{"formula": "Sn3TeSeS4", "case": "sheet", "xc": "PBEsol+D3(BJ)", "remark": "doubtful", "E_vac − E_VBM [eV]": 5.9}
{"formula": "strontium magnesium oxide SrMg2O3", "sg": "Immm", "case": "(100) face, 10.0 Å film", "xc": "HISS+SOC", "E_vac − E_VBM [eV]": 5.9}
{"formula": "CaCuBi intermetallic", "sg": "F-43m", "case": "(110) face, 7.0 Å film", "xc": "DFT-HSE06", "E_vac − E_VBM [eV]": 4.1}
{"formula": "As2GaIn4Sb3 (100) surface", "sg": "Imm2", "case": "8.9 Å film", "xc": "DFT (LDA)", "E_vac − E_VBM [eV]": 4.7}
{"formula": "Br2S2Zr", "case": "neutral point defect V_Zr in a sheet, 30-atom cell", "xc": "DFT-PBEsol", "E_vac − E_VBM [eV]": 6.1}
{"formula": "CaFHO (100) surface", "sg": "Pmn2_1", "case": "10.6 Å film", "xc": "r²SCAN+rVV10", "E_vac − E_VBM [eV]": 6.1}
{"formula": "Al4AsGaSb4 (010) surface", "sg": "Imm2", "case": "10.7 Å film", "xc": "DFT-r2SCAN", "E_vac − E_VBM [eV]": 5.1}
{"formula": "barium tantalum oxide BaTa2O6", "sg": "P-31m", "case": "(11-20) face, 5.3 Å film", "xc": "DFT-r2SCAN", "E_vac − E_VBM [eV]": 6.6}
{"formula": "potassium titanium sulfide KTiS2", "sg": "R3m", "case": "(11-20) face, 7.1 Å film", "xc": "DFT-r2SCAN", "E_vac − E_VBM [eV]": 2.2}
{"formula": "PbFCl-type FSY (100) surface", "case": "20.5 Å film", "xc": "DFT-r2SCAN", "E_vac − E_VBM [eV]": 5.8}
{"formula": "MgPbSSe (11-20) surface", "sg": "P-6m2", "case": "10.0 Å film", "xc": "SCAN", "E_vac − E_VBM [eV]": 5.4}
{"formula": "titanium chloride TiCl2", "sg": "R3m", "case": "sheet, 4 layers", "xc": "r²SCAN+D3(BJ)", "remark": "doubtful", "E_vac − E_VBM [eV]": 4.4}
{"formula": "CoBr2", "sg": "P-3m1", "case": "sheet, 2 layers", "xc": "vdW-DF-cx+U+SOC", "E_vac − E_VBM [eV]": 6.6}
{"formula": "Ba2AuCuAs2", "sg": "P-6m2", "case": "(11-20) surface, 4.4 Å film", "xc": "vdW-DF-C09", "E_vac − E_VBM [eV]": 2.9}
{"formula": "BrLaO", "case": "(101) film, about 14 Å thick, with Bi for the outermost La", "xc": "DFT-HSE06", "E_vac − E_VBM [eV]": 6.2}
{"formula": "Al4As3GaP2 (11-20) surface", "sg": "R3m", "case": "7.9 Å film", "xc": "r²SCAN+SOC", "E_vac − E_VBM [eV]": 5.7}
{"formula": "potassium calcium arsenide KCaAs", "sg": "P4/nmm", "case": "(100) face, 5.1 Å film", "xc": "DFT-PBEsol", "E_vac − E_VBM [eV]": 2.5}
{"formula": "Ga3NP2 (010) surface", "sg": "Imm2", "case": "10.9 Å film", "xc": "DFT-PBEsol", "E_vac − E_VBM [eV]": 5.2}
{"formula": "gray As", "sg": "R-3m", "case": "sheet, 1 layer", "xc": "rVV10", "E_vac − E_VBM [eV]": 5.5}
{"formula": "alpha-LiN3 (010) surface", "case": "11.5 Å film", "xc": "TASK", "E_vac − E_VBM [eV]": 6.1}
{"formula": "cesium zirconium chloride Cs2ZrCl6", "sg": "Fm-3m", "case": "(111) face, 12.0 Å film", "xc": "DFT (LDA)", "E_vac − E_VBM [eV]": 6.9}
{"formula": "F2OV", "sg": "Imm2", "case": "sheet, 3 layers", "xc": "r²SCAN+D3(BJ)", "E_vac − E_VBM [eV]": 7.3}
{"formula": "CdS2Te2Zn3 (11-20) surface", "sg": "P3m1", "case": "4.1 Å film", "xc": "r²SCAN+SOC", "E_vac − E_VBM [eV]": 5.9}
{"formula": "1T-PdSe2", "sg": "P-3m1", "case": "sheet, 1 layer", "xc": "r²SCAN+D3(BJ)", "E_vac − E_VBM [eV]": 5.7}
{"formula": "high-pressure O3U (100) surface", "case": "5.2 Å film", "xc": "HISS", "E_vac − E_VBM [eV]": 9.4}
{"formula": "scandium indium sulfide ScInS2", "sg": "P6_3/mmc", "case": "(11-20) face, 7.3 Å film", "xc": "DFT-HSE06", "E_vac − E_VBM [eV]": 4.8}
{"formula": "Ca2NF", "sg": "Fd-3m", "case": "(001) surface, 7.4 Å film", "xc": "DFT-HSE06", "E_vac − E_VBM [eV]": 3.4}
{"formula": "CCaO3 (001) surface", "sg": "P-1", "case": "6.2 Å film", "xc": "HISS", "E_vac − E_VBM [eV]": 7.8}
{"formula": "potassium rhodium selenide KRhSe2", "sg": "R3m", "case": "(11-20) face, 7.7 Å film", "xc": "WC", "E_vac − E_VBM [eV]": 3.5}
{"formula": "La2NBi", "sg": "P4/nmm", "case": "(100) surface, 9.5 Å film", "xc": "BEEF-vdW", "E_vac − E_VBM [eV]": 3.2}
{"formula": "zirconium titanium oxide ZrTiO4", "sg": "P2/c", "case": "(010) face, 15.4 Å film", "xc": "DFT-PBEsol", "E_vac − E_VBM [eV]": 7.9}
{"formula": "chalcopyrite ZnSnN2", "sg": "I-42d", "case": "(110) surface, 10.0 Å film", "xc": "MVS", "E_vac − E_VBM [eV]": 5.6}